We ran RPBE-D3//r2SCAN+rVV10 on CF3COOH adsorbed on Si(100)-(2×1) with one OH and one H per dimer, all OH on the same side of the row (adsorbed as the whole molecule, 0.85 per square nanometre) (remark: not checked against measurements; at best metastable, as a reacted form is lower in r2SCAN+rVV10) and found that its adsorption energy E_ads (negative = exothermic) is -0.63 eV.
We ran rev-vdW-DF2 with spin-orbit coupling on a 5-layer stack of MoS2 in AbA BcB CbC BcB CaC stacking (stacking listed bottom to top, anions in uppercase) (remark: not checked against measurements) and found that its VB edge position at Γ relative to E_vac on the upper side is -5.602 eV, its layer-projected weight of the valence band maximum (VBM) on layer 1 from the bottom is 4 %, its layer-projected weight of the valence band maximum (VBM) on layer 2 from the bottom is 20 %, its layer-projected weight of the valence band maximum (VBM) on layer 3 from the bottom is 34 %, its layer-projected weight of the valence band maximum (VBM) on layer 4 from the bottom is 32 % and its layer-projected weight of the valence band maximum (VBM) on layer 5 from the bottom is 10 %.
We ran DFT-HSE06 on O interstitial defect in amorphous InGaZnO4 (at a site where it rests at charge 0 as a peroxide ion, with O bonded to Ga at 2.04 Å, Zn at 2.16 Å, In at 2.27 Å, and O bonded to Ga at 2.06 Å, Ga at 2.15 Å, In at 2.42 Å) (remark: a learned potential made the glass; not checked against measurements, and a related check on crystals missed; one site in one model) and found that its (0/-2) defect level above the top of the valence band is 1.78 eV.
We ran DFT-r2SCAN on Cl at an interstitial site in α-alumina [R-3c] (remark: the guest may have taken a host atom's site) and found that its shortest Cl–Al bond length, q = +1 is 2.13 Å and its shortest Cl–Al bond length, q = -1 is 2.16 Å.
We ran DFT-r2SCAN on the (110)-oriented bcc Mo/CsCl-type NiAl heterojunction (bottom-up sequence, lattice matching 15:9 (surface cells), largest strain 1.3%, in-plane rotation of close-packed rows 23° per successive crystal) (remark: this method missed its lab check; an idealized interface) and found that its Wad of the Mo/NiAl interface with Mo below is 3.56 J/m^2.
We ran r2SCAN+rVV10 on one HF molecule in non-crystalline SiC hydrogenated to 42 at.% H (cell formula Si40C44H60) (at the limiting aperture of a single model cell, centered 1.34 Å from the closest atom of the undeformed glass, with a nearest contact of 1.24 Å from diffusant H to network H) (remark: the glass is a bond-switching model) and found that its site-to-site jump distance across the barrier is 2.9 Å, its maximum displacement of any glass atom between the initial and final states of the hop is 1.4 Å, its single-hop migration barrier from the shallower site (coarser settings) is 0.05 eV and its single-hop migration barrier from the deeper site (coarser settings) is 0.53 eV.
When the second transition state in the aqueous cleavage of the Si-O bond of Si(CH3)2(CH2OC(O)(C(CH3)(=CH2)))-OCH2CH3 by OH⁻ (3 further explicit waters, etchant at 1 mol/L, associative path; at this point: Si-O breaks) is calculated with B3LYP-D4/C-PCM, the Si(central)–O(leaving) bond length is 2.506 Å and the magnitude of the imaginary frequency ν‡ is 70 cm-1.
When the gas-phase reaction TiCl4(AsH3) → TiCl4 + AsH3 is calculated with ωB97M-V//PBE0-D3(BJ) (remark: not checked against measurements), the bond dissociation enthalpy, ΔH_298 is 2.9 kJ mol⁻¹, the Gibbs free energy of reaction at 298 K and 1 bar is -37 kJ mol⁻¹, the Gibbs free energy of reaction at 500 K and 1 bar is -65 kJ mol⁻¹ and the Gibbs free energy of reaction at 700 K and 1 bar is -93 kJ mol⁻¹.
We ran r2SCAN+rVV10//rev-vdW-DF2 on Ir(EtCp)(cod) adsorbed on Ir(211) (cod: 1,5-cyclooctadiene) (remark: the same calculation in rev-vdW-DF2 missed its lab check on binding energies) and found that its harmonic Gibbs free energy of adsorption at 10 Pa and 200 °C is -3.62 eV, its harmonic Gibbs free energy of adsorption at 10 Pa and 300 °C is -3.28 eV and its harmonic Gibbs free energy of adsorption at 10 Pa and 400 °C is -2.94 eV.
When tetrakis(dimethylamido)hafnium adsorbed on a full inhibitor layer of butanethiol (bound by BuSH → C4H9S* + ½ H2; 5.6 per nm²), less one molecule per cell, on clean (110) facet of Cu (slab cell with a surface area of 1.08 nm²) is calculated with r2SCAN+rVV10, the closest H···H contact between the adsorbed molecule and the inhibitor layer is 2.28 Å, the height of the precursor Hf atom above the topmost heavy atom of the undisturbed layer is 2.3 Å and the net QTAIM (Bader) charge of the adsorbed species is 0.01 e.
We ran rev-vdW-DF2 on Si on S's site in free-standing monolayer 1T-HfS2 (remark: depends on the cell's size; one charge is never the lowest in HSE06 (negative U); such values missed their lab check) and found that its (+1/0) defect level above the top of the valence band is 1.27 eV, its (+1/0) defect level below the bottom of the conduction band is -0.05 eV and its CTL (+1/0) w.r.t. vacuum is -5.25 eV.
We ran a collision-limit estimate on CCSD(T)//PBE0-D3(BJ) with Lindemann falloff on the gas-phase reaction SiH2(CH3)2 → SiH(CH3)2 + H (remark: not checked against measurements) and found that its log10(k_max / s⁻¹) at 300 °C in 100 Pa N2, with k_max an upper bound on the rate constant is -18.5.
We ran DFT-HSE06 on a Mn atom occupying a Si lattice site in beta-silicon nitride and found that its shortest Mn–N bond length, q = +1 is 1.73 Å, its displacement of Mn from the lattice site in charge state +1 is 0.05 Å, its shortest Mn–N bond length, q = 0 is 1.80 Å, its displacement of Mn from the lattice site in charge state 0 is 0.07 Å, its shortest Mn–N bond length, q = -1 is 1.84 Å and its displacement of Mn from the lattice site in charge state -1 is 0.04 Å.
We ran DFT-r2SCAN on N on O's site next to a vacancy of In in bixbyite In2O3 [Ia-3] (charge +2, C1 symmetry, local vibrational mode: the 3rd highest of 3 found about its light atoms) (remark: its lab check passed, but had no case like this; the defect has a further local mode, which wasn't calculated) and found that its harmonic wavenumber shift Δν for ¹⁵N-for-¹⁴N substitution at the defect's nitrogen atom is -5.2 cm-1.
When the dissociation of adsorbed SiCl2 into adsorbed SiCl and Cl on Si-precovered Rh(111) (15.9 Si atoms per nm²) (lateral cell area: 1.01 nm²) is calculated with optB88-vdW//rev-vdW-DF2 (remark: the same calculation in rev-vdW-DF2 missed its lab check on clean surfaces' barriers), the forward activation barrier from the adsorbed reactant is 0.42 eV, the transition-state energy relative to the separately adsorbed products is 0.19 eV, the apparent activation energy relative to the gas-phase reactant is -1.29 eV and the change in transition-state energy from the clean surface, with both energies relative to the gas is 1.94 eV.
We ran PBE0-D3(BJ) on the gas-phase reaction Sc(Me-amd)3 → Sc(Me-amd)2(CH3) + CH3NCNCH3 (Me-amd: N,N'-dimethylacetamidinate) (remark: the same calculation in ωB97M-V missed its lab check on main-group barriers; the saddle lies below the separated products; a bond opens before this saddle, over an unknown barrier) and found that its Eyring activation enthalpy at 298 K (single step) is 247.0 kJ mol⁻¹ and its transition-state entropy relative to reactants at 298 K and 1 bar, one step is 4 J/(mol K).